the reaction CCHCH2CCCH2CHC* → CCHCH2CCCHCHC* + H* on Rh(211)
functional: rev-vdW-DF2
remark: this method missed its lab check
forward activation barrier from the adsorbed reactant: 0.56 eV

*CH3CH(CH3)OH → *CH3CH(CH2)OH + *H over Ni(111)
functional: optB88-vdW//rev-vdW-DF2
remark: the same calculation in rev-vdW-DF2 missed its lab check
forward activation barrier from the adsorbed reactant: 0.91 eV
transition-state level on the energy profile, with the gas-phase reactant as zero: 0.10 eV

PF3(a) → PF2(a) + F(a) on NiSi(111)-Ni/Si
functional: RPBE//rev-vdW-DF2
forward activation barrier from the adsorbed reactant: 0.76 eV
transition-state level on the energy profile, with the gas-phase reactant as zero: 0.46 eV

fragmentation of a C6 chain adsorbed on Ru(10-15) into surface-bound CCCCC and an adsorbed carbon monomer, chain-C6: a chain of bare carbon atoms
functional: optB88-vdW//rev-vdW-DF2
remark: the same calculation in rev-vdW-DF2 missed its lab check
forward activation barrier from the adsorbed reactant: 1.18 eV

Al(CH3)3(ads) → Al(CH3)2(ads) + CH3(ads) on F-covered Mo(110), initial F coverage 10.7 atoms nm⁻², surface cell area 1.12 nm²
functional: optB88-vdW//rev-vdW-DF2
remark: the same calculation in rev-vdW-DF2 missed its lab check on clean surfaces' barriers; the layer rearranges into a higher form than its reference, and a lower one may exist; the layer has a lower arrangement that the search missed; the saddle has no imaginary mode on a rigid slab
forward activation barrier from the adsorbed reactant: 0.24 eV

loss of one O atom from adsorbed MoO2Br to the surface, forming MoOBr* and O*, on Si-terminated Mo3Si(110)
functional: rev-vdW-DF2
remark: this method missed its lab check
forward activation barrier from the adsorbed reactant: 0.79 eV

dissociation of SiH2N(C(CH3)(NCH(CH3)2))(CH(CH3)2)* into SiHN(C(CH3)(NCH(CH3)2))(CH(CH3)2)* and H* on the Co(0001) surface
functional: rev-vdW-DF2
remark: this method missed its lab check; the barrier may be far too high, as the path may not begin at the reactant's lowest pose
forward activation barrier from the adsorbed reactant: 0.69 eV

Ta(N(CH3)2)(NH3)* → Ta(NH3)* + N(CH3)2* on the N-terminated ε-TaN(10-11) surface
functional: rev-vdW-DF2
remark: this method missed its lab check
forward activation barrier from the adsorbed reactant: 0.86 eV

carbon-depositing step CCHCHCC* → CHCHCC* + C* on mixed aluminum/rhodium-terminated RhAl(110)
functional: RPBE//rev-vdW-DF2
remark: the barrier may be too low, as DFT didn't follow the whole path
forward activation barrier from the adsorbed reactant: 2.01 eV

the reaction CH2OH* → CH2* + OH* on Pt(111)
functional: RPBE//rev-vdW-DF2
forward activation barrier from the adsorbed reactant: 1.51 eV

the reaction Si3H8* → SiH3SiHSiH3* + H* on Si-terminated tetragonal MoSi2(112) precovered with 12.1 O per nm², 1.24 nm² cell
functional: optB88-vdW//rev-vdW-DF2
remark: the same calculation in rev-vdW-DF2 missed its lab check on clean surfaces' barriers; the surface itself rearranges; the layer has a lower arrangement that the search missed; may include a further rebuilding of the surface
forward activation barrier from the adsorbed reactant: 1.32 eV
reverse reaction barrier with respect to separately adsorbed products: 1.56 eV

*Co(CO) → *Co + *CO on CoSi2(110), Co/Si-terminated
functional: rev-vdW-DF2
remark: this method missed its lab check
forward activation barrier from the adsorbed reactant: 0.56 eV

Mo(NH)Cl4* → Mo(NH)Cl3* + Cl* on the Mo/N-terminated β-Mo2N(001) surface
functional: RPBE//rev-vdW-DF2
forward activation barrier from the adsorbed reactant: 0.20 eV

surface reaction CH3CH2CH* → CH3CH2C* + H* on the Si-terminated IrSi(011) surface (axes b < a < c)
functional: optB88-vdW//rev-vdW-DF2
remark: the same calculation in rev-vdW-DF2 missed its lab check
forward activation barrier from the adsorbed reactant: 1.20 eV

the reaction SiBr2I* → SiBrI* + Br* on Si-terminated C49-TiSi2(021) (axes a < c < b)
functional: optB88-vdW//rev-vdW-DF2
remark: the same calculation in rev-vdW-DF2 missed its lab check; the surface itself rearranges; a bond is so stretched that an adsorbate may be little more than its pieces; the barrier may be far too high, as the path may not begin at the reactant's lowest pose
forward activation barrier from the adsorbed reactant: 0.57 eV

the reaction SiCl3CH2CHCH2* → SiCl2CH2CHCH2* + Cl* on Ni-terminated δ-Ni2Si(100) (axes b < a < c)
functional: rev-vdW-DF2
remark: this method missed its lab check
forward activation barrier from the adsorbed reactant: 0.35 eV
transition-state level on the energy profile, with the gas-phase reactant as zero: -1.40 eV

*WOF → *WO + *F over W(110)
functional: r²SCAN+rVV10//rev-vdW-DF2
remark: the same calculation in rev-vdW-DF2 missed its lab check
forward activation barrier from the adsorbed reactant: 1.33 eV

the reaction Al(C2H5)(EtCp)* → Al(C2H5)* + (EtCp)* on Al-terminated RuAl(100)
functional: optB88-vdW//rev-vdW-DF2
remark: the same calculation in rev-vdW-DF2 missed its lab check
forward activation barrier from the adsorbed reactant: 0.62 eV

CH2NC* fragmentation step giving CH2* + CN* on an IrAl(110) slab with an Al/Ir mixed termination
functional: optB88-vdW//rev-vdW-DF2
remark: the same calculation in rev-vdW-DF2 missed its lab check
forward activation barrier from the adsorbed reactant: 0.41 eV

*CH3CHC(O)CHCHCHC → *CH3CHC(O)CCHCHC + *H over Ir(111)
functional: optB88-vdW//rev-vdW-DF2
remark: the same calculation in rev-vdW-DF2 missed its lab check
forward activation barrier from the adsorbed reactant: 0.87 eV

surface reaction CH3CCH* → CH3CC* + H* on the Al-terminated γ-TiAl(110) surface
functional: r²SCAN+rVV10//rev-vdW-DF2
remark: the same calculation in rev-vdW-DF2 missed its lab check; the slab's lower magnetic state isn't used
forward activation barrier from the adsorbed reactant: 0.56 eV
transition-state level on the energy profile, with the gas-phase reactant as zero: -2.08 eV

the reaction COOH* → CO* + OH* on Si-terminated NbSi2(10-12)
functional: rev-vdW-DF2
remark: this method missed its lab check; the surface itself rearranges
forward activation barrier from the adsorbed reactant: 0.86 eV

CH2NH2(a) → CHNH2(a) + H(a) on TiN(100)-N/Ti
functional: rev-vdW-DF2
remark: this method missed its lab check
forward activation barrier from the adsorbed reactant: 1.64 eV

SiH3F* → SiH2F* + H* on Ru/Si-terminated RuSi(110) with the CsCl structure
functional: rev-vdW-DF2
remark: this method missed its lab check; it probably has a faster way to split
forward activation barrier from the adsorbed reactant: 0.37 eV
transition-state level on the energy profile, with the gas-phase reactant as zero: -1.30 eV